- In1 O4 V1 (space group Cmcm, no. 63), +1% equibiaxial strain in (001): hybrid DFT (HSE06) (remark: doubtful) hole effective mass (harmonic mean over directions) 1.477 m0
- As4 Pt4 Zr3 (space group I-42m, no. 121): TASK hole effective mass (harmonic mean over directions) 0.263 m0
- zinc-blende BeS (space group F-43m, no. 216), +1.5% equibiaxial strain in (111): DFT (r2SCAN) hole effective mass (harmonic mean over directions) 0.489 m0, strain-induced change in total energy 4.510 meV per atom, mean in-plane stress (negative in compression) 3.357 GPa
- Hf1 Se4 Te1 (space group C2/m, no. 12): DFT (LDA) hole effective mass (harmonic mean over directions) 0.159 m0, Voigt–Reuss–Hill shear modulus 28.74 GPa, E_Hill 71.38 GPa, Poisson's ratio from the Hill-averaged bulk and shear moduli 0.242